Simulation summary

reaction Ru(dmpd)2(g) + 3 H2(g) → Ru(s) + 7 C2H4(g), dmpd: 2,4-dimethylpentadienyl by RPBE//rev-vdW-DF2 (remark: this method missed its lab check, putting depositions too far uphill) -> reaction energy from total electronic energies 0.75 eV, ΔG$_{rxn}$ (200 °C, each gas at 1 bar) -2.16 eV, ΔG$_{rxn}$ (300 °C, each gas at 1 bar) -2.79 eV, ΔG$_{rxn}$ (400 °C, each gas at 1 bar) -3.39 eV
*SiHCl$_2$ → *SiCl$_2$ + *H on the Ni/Si-terminated NiSi(111) facet by rev-vdW-DF2 (remark: not checked against measurements) -> reaction energy with each species adsorbed separately -0.55 eV
reaction 2 Ni(iPr-dad)2(g) + SiCl4(g) + 2 H2(g) → Ni2Si(s) + 4 iPr-dad(g) + 4 HCl(g), iPr-dad: 1,4-diisopropyl-1,4-diazabutadiene by RPBE//rev-vdW-DF2 (remark: this method missed its lab check, putting depositions too far uphill) -> reaction energy from total electronic energies 0.59 eV, ΔG$_{rxn}$ (200 °C, each gas at 1 bar) -2.52 eV, ΔG$_{rxn}$ (300 °C, each gas at 1 bar) -3.14 eV, ΔG$_{rxn}$ (400 °C, each gas at 1 bar) -3.75 eV
perovskite BaZrO3, (001) film at -1% biaxial strain, space group I4/mcm, pseudocubic axes a ≤ b, single domain at 0 K and fixed strain by r²SCAN+rVV10 with PBEsol's Born charges and ε∞ (remark: not checked against measurements) -> large-signal out-of-plane permittivity over ±1 MV/cm 50.1, out-of-plane induced polarization at 1 MV/cm 4.34 μC/cm², out-of-plane energy storage density at 1 MV/cm 2.15 J/cm³
clean W(110) surface, reaction Hf(NMe2)4 → C8H23HfN4* + H* (by C-H scission; Hf(NMe2)4 = tetrakis(dimethylamido)hafnium), cell footprint 1.13 nm², gas pressure set to 10 Pa by transition-state theory on optB88-vdW//r²SCAN+rVV10 (remark: r2SCAN+rVV10 missed its lab check on sticking probabilities) -> log10 of the net rate per site in s⁻¹ at 150 °C, ignoring competing reactions 4.1, log10 of the net rate per site in s⁻¹ at 250 °C, ignoring competing reactions 4.1, log10 of the net rate per site in s⁻¹ at 350 °C, ignoring competing reactions 4.0, log10 of the net rate per site in s⁻¹ at 450 °C, ignoring competing reactions 4.0
clean MgO(100) slab, ligand transfer O* + SF4 → O-SF3* + F*, which hands F to a top Mg atom (originally bonded to 5 O), 1.41 nm² surface cell by r²SCAN+rVV10 (remark: not checked against measurements) -> reaction barrier with respect to the adsorbed reactant 0.59 eV, saddle-point energy relative to the separated reactants -0.86 eV, barrier height for the reverse reaction 0.09 eV
InGaZnO$_4$ (P2/m, no. 10), Al-O pair (Al$_\text{Ga}$–O$_\text{i}$), Ga and Zn ordered in rows, charge +1, C1 but nearly Cs symmetry, local vibrational mode: the 2nd highest of 3 by HSE06 at r²SCAN's lattice (remark: its lab check passed, but had no case like this; may lie within the host's longitudinal optical band) -> wave number within the harmonic approximation 718 1/cm
F interstitial at the Σ3 (111)[1$\bar{1}$0] symmetric tilt grain boundary in CsCl-type RhAl, lowest-energy interstitial site, one solute atom per 0.61 nm² by r2SCAN meta-GGA (remark: not checked against measurements) -> energy of the segregated solute minus that of the solute at an interstitial site in bulk RhAl -2.11 eV
the gas-phase reaction MoOF4 + Si(OOH)(OSiH3)3 → Mo(OOSi(OSiH3)3)(OH)F4, second reactant: a molecular model of a hydroperoxide; surface modeled: silica by PBE0-D3(BJ)//ωB97X-D3(BJ) (remark: not checked against measurements; another of the model's groups binds in the highest saddle, which may lie too low) -> enthalpy of activation at 298 K (singlet pathway, from separated reactants) 77.9 kJ mol⁻¹
isolated neutral Zr–Tc atom pair, lowest-lying state found, central collision (b = 0), energy in the centre-of-mass frame by scalar-relativistic LDA (remark: not checked against measurements) -> distance of closest approach at 1000 eV 0.664 Å, distance of closest approach at 3000 eV 0.4721 Å
aqueous cleavage of the Si-P bond of SiH2(OH)-PH2 (a cluster model of phosphorus-doped silicon) by HF, explicit solvation by 3 further H2O, 1 mol dm⁻³ etchant, by an associative mechanism by ωB97M-V/C-PCM//B3LYP-D4 (remark: this method missed its lab check) -> ΔG‡(25 °C, largest rise from reactants or any earlier minimum) 62.2 kJ mol⁻¹, per-bond log10 TST rate (rate in s⁻¹) for 1 M etchant at T = 25 °C 1.9
one adsorbed Ru atom on a (0001)-oriented Ti substrate compressed by 1.5% along both in-plane directions by DFT (PBEsol) (remark: the program warned about an electronic state) -> closest Ti separation at the diffusion saddle point (lowest-barrier hop) 2.23 Å, adatom height at the transition state of the easiest hop, relative to the clean surface's outermost atom 1.57 Å, magnitude of the Hirshfeld atomic spin population N↑ − N↓ of the adatom at the easiest hop's saddle point 0.01 μB
Si$_2$CN$_4$ (Aea2, no. 41), As interstitial (As$_\text{i}$) by HSE06 hybrid DFT (remark: a lower state may be missing; a further charge may be stable; this method missed its lab check) -> max. stable charge state q 3 e
a-InZnO (In:Zn = 2:1), O atom (bonded to 2 In and 2 Zn; 3.86 Å from the defect) at an O vacancy holding one H (charge -1; as H on metal; the missing O was bonded to 3 In and 1 Zn; nearest metals Zn at 1.8 Å, In at 1.8 Å, In at 2.2 Å, Zn at 2.9 Å and In at 3.2 Å) by r2SCAN meta-GGA (remark: not checked against measurements; a learned potential made the glass; it may ionize in a larger cell; metals trap two of the electrons, and in HSE06 such forms are almost never as stable as charge +1; without the cell's charged background, about 0.2 eV higher per unit of positive charge; with the core hole its sign may differ) -> initial-state chemical shift of the O 1s binding energy from its mean in the defect-free film 0.01 eV, change in the atom's initial-state O 1s binding energy on introducing the defect 0.06 eV
the product complex of the gas-phase reaction Hf(MeCp)2(CH3)2 + Si(OH)2(OSiH3)2 → Hf(OSi(OH)(OSiH3)2)(MeCp)(CH3)2 + MeCpH, singlet; second reactant: a molecular model of a geminal silanol; surface modeled: silica; MeCpH: 1-methylcyclopentadiene by r²SCAN-D4//ωB97X-D3(BJ) (remark: not checked against measurements) -> enthalpy minus the summed enthalpies of the isolated reactants, all at 298 K -58.9 kJ mol⁻¹
a-SiO$_2$ slab with 4.1 surface OH per nm², WF6 adsorbed on a full inhibitor layer of (dimethylamino)trimethylsilane (bound by SiMe3(NMe2) + H* → SiC3H9* + C2H7N; 2.8 per nm²), 1.45 nm² supercell by HSE06-D3(BJ)//r²SCAN+rVV10 (remark: not checked against measurements; one patch of a glass that a learned potential made; the slab has a lower form) -> molecular adsorption energy, E(surface + molecule) − E(surface) − E(molecule) -0.39 eV
6-atom molybdenum cluster supported on hydroxylated α-Al$_2$O$_3$(0001) bearing 15.3 bridging OH per square nanometre, most stable 3D or vertical isomer by r²SCAN+rVV10 -> shortest Mo-Mo internuclear distance in the cluster 2.14 Å, min. distance to a surface oxygen atom 2.22 Å, Q$_{Bader}$ of the cluster 0.16 e, Σm_Hirshfeld over the cluster atoms (spin only) 0.0 μB, cluster–support adhesion energy, E$_{adh}$ (gas-phase cluster fixed in the adsorbed geometry as reference, positive for binding) 3.02 eV
γ′-Ni$_3$Al (Pm$\bar{3}$m, no. 221) by RPBE//rev-vdW-DF2 (remark: not checked against measurements) -> free energy of formation at 200 °C from harmonic phonons -0.411 eV per atom, free energy of formation at 300 °C from harmonic phonons -0.410 eV per atom, free energy of formation at 400 °C from harmonic phonons -0.409 eV per atom
ScRu$_6$P$_4$ (P$\bar{6}$m2, no. 187), r2SCAN-optimized geometry by r²SCAN + spin-orbit coupling -> average Fermi velocity 3.74 ×10⁵ m/s
gas-phase elimination of an atomic oxygen anion from IrO$_2$F$_2$⁻ to leave IrOF$_2$ by ωB97M-V//ωB97X-D3(BJ) (remark: not checked against measurements; unsure, as CCSD(T) disagrees) -> ΔE$_{diss}$(0 K) 5.83 eV
surface reaction cyclo[CH(SiCl$_3$)CHCHCHCH](ads) → cyclo[CH(SiCl$_2$)CHCHCHCH](ads) + Cl(ads) on tetragonal MoSi$_2$(112) (Si termination) by harmonic transition-state theory on rev-vdW-DF2 (remark: this method missed its lab check on barriers) -> log10 k$_f$(200 °C) in s⁻¹ -2.7, log10 k$_f$(300 °C) in s⁻¹ 0.3, log10 k$_f$(400 °C) in s⁻¹ 2.4, reactive sticking coefficient at 300 °C (log10) -2.6
Ta (Im$\bar{3}$m, no. 229), migration of the Ni$_\text{Ta}$–V$_\text{Ta}$ pair, path: the lowest for long-range travel by RPBE -> barrier height for migration 1.27 eV
wurtzite GaN co-doped with Be (25% of cation sites) and Sn (25% of cation sites), zero external stress, random alloy modelled by one Ga$_{24}$Be$_{12}$Sn$_{12}$N$_{48}$ SQS by r²SCAN+rVV10 (remark: not checked against measurements) -> static relative permittivity ε$_r$ normal to c at constant strain 11.62, static relative permittivity ε$_r$ along c at constant strain 12.79
F adatom on Ir(111) precovered with 16.5 Si atoms per nm², surface cell area 1.03 nm² by RPBE//rev-vdW-DF2 (remark: the same calculation in rev-vdW-DF2 missed its lab check on clean surfaces; the layer has a lower arrangement that the search missed; the layer is metastable) -> binding energy to the surface (negative if bound) -5.21 eV, adsorption energy difference from the bare surface (positive if weaker) -2.03 eV